First-principles data

mBEEF run on tetragonal SnSi₄C₅ (I4̄m2) finished: calculated minimum direct band gap = 1.667 eV